First-principles data

V2Bi4O11 (space group No. 8) was studied in DFT-r2SCAN, where its E_f equals -1.9 eV/atom.